Computed values

Q: What does DFT-HSE06 give for cubic Sn7C (space group P-43m) (+1.5% shear strain between [001] and [110])?
A: The calculated energy gap is 0.00 eV.

Task: estimate the PBEsol+DMFT result for triclinic NiTeSe4 (space group P-1) (on the lattice of PtTeSe4).
Answer: calculated energy gap 0.00 eV

Task: estimate the DFT-HSE06 result for tetragonal ordered GaP0.75Sb0.25 (space group I-42m) (on the lattice of In4P3Sb).
Answer: calculated energy gap 0.19 eV

Q: What does DFT-r2SCAN give for Nb5Ti (space group C2/m)?
A: The calculated energy gap is 0.00 eV.

Task: estimate the r²SCAN+SOC result for cubic NiCuTe (space group F-43m) (-2% biaxial strain in the (001) plane).
Answer: calculated energy gap 0.00 eV

Q: What does HSEsol+SOC give for monoclinic LuScCCl2 (space group P2/m)?
A: The calculated energy gap is 1.45 eV.

Task: estimate the DFT-HSE06 result for cubic LiRh2Ge (space group Fm-3m).
Answer: calculated energy gap 0.00 eV

Q: What does DFT-r2SCAN give for anti-ThCr2Si2-type La2BiO2 (+3.38% shear strain between [001] and [100])?
A: The calculated energy gap is 0.00 eV.

Q: What does DFT-PBEsol give for tetragonal SrRu2GeP (space group I4mm)?
A: The calculated energy gap is 0.00 eV.

Task: estimate the N12-SX result for Ga4N3As (space group P3m1).
Answer: calculated energy gap 0.00 eV

Task: estimate the DFT-HSE06 result for tetragonal AgInTe2 (space group I-42m) (-1% biaxial strain in the (110) plane).
Answer: calculated energy gap 1.69 eV
In the lab, unstrained AgInTe2 (I-42d) shows a band gap of 1.0 eV (approximate).

Task: estimate the DFT-HSE06 result for W2Ti2Ge3Si5 (space group P4mm).
Answer: calculated energy gap 0.00 eV